DFT results

compound; symmetry; theory; result; measured
AlFe2Sc2; Immm, #71; DFT (r2SCAN); volume 16.9 A^3/atom; -
NbTe2; R3m, #160; r2SCAN+rVV10; "shear modulus 23.2 GPa; Young's modulus 56.8 GPa; Poisson coefficient 0.23; theoretical density 6.98 g/cm3; bulk modulus −V(∂P/∂V) 29.2 GPa; universal anisotropy 1.7"; NbTe2 (hexagonal): density 7.62 g/cm³
Ag2Al3Zn4; C2/m, #12; DFT (r2SCAN); "number of 4d electrons per silver atom in filled states 9.8; centre of gravity of the occupied Ag 4d states with respect to the Fermi energy -5.46 eV; number of 3d electrons per zinc atom in filled states 10; centre of gravity of the occupied Zn 3d states with respect to the Fermi energy -7.99 eV; number of 3p electrons per aluminum atom in filled states 2.9; centre of gravity of the occupied Al 3p states with respect to the Fermi energy -4.35 eV"; -
ZnIn4; I4/m; DFT (r2SCAN); "plasma frequency ωp 10.16 eV; Fermi velocity vF (rms) 15.5 ×10⁵ m/s; ρλ 7.71 ×10⁻¹⁶ Ω m²; lowest plasma frequency ωp 10.05 eV; largest intraband plasma frequency 10.21 eV; best-axis ρλ 7.68 ×10⁻¹⁶ Ω m²"; -